DFT results

We ran DFT (PBE) on V_Mo^{×} in Mo2RuIrO8 [Cmmm] (24-atom cell) and found that its average nearest-neighbor outward relaxation at the defect site is 0.145 Å and its max. displacement of host atoms is 0.368 Å. When V_P^{×} in SrCd2PSb [P3m1] (30-atom cell) is calculated with DFT (PBEsol), the average nearest-neighbor outward relaxation at the defect site is -0.159 Å and the max. displacement of host atoms is 0.911 Å. We ran DFT (PBE) on a neutral Rh vacancy in CsCl-type MgRh [Pm-3m] (32-atom cell) and found that its average nearest-neighbor outward relaxation at the defect site is -0.018 Å and its max. displacement of host atoms is 0.031 Å. We ran DFT (PBEsol) on a neutral P vacancy in MgCuP [Pnma] (24-atom cell) and found that its average nearest-neighbor outward relaxation at the defect site is -0.042 Å and its max. displacement of host atoms is 0.212 Å. We ran DFT-LDA on Mg_Cd^{×} (site 2 of 5) in Mg3Cd5Se2Te6 [R3m] (48-atom cell) and found that its average nearest-neighbor outward relaxation at the defect site is -0.021 Å and its max. displacement of host atoms is 0.023 Å. When a neutral Ga vacancy in zinc-blende GaN [F-43m] (32-atom cell) is calculated with DFT (PBE), the average nearest-neighbor outward relaxation at the defect site is 0.201 Å and the max. displacement of host atoms is 0.201 Å. When Si_Ti^{×} in titanium monosilicide [Cmmm] (32-atom cell) is calculated with r2SCAN meta-GGA, the average nearest-neighbor outward relaxation at the defect site is -0.015 Å and the max. displacement of host atoms is 0.211 Å. When Hf_Zr^{×} in HfZrCN [P3m1] (36-atom cell) is calculated with DFT (PBEsol), the average nearest-neighbor outward relaxation at the defect site is -0.018 Å and the max. displacement of host atoms is 0.024 Å.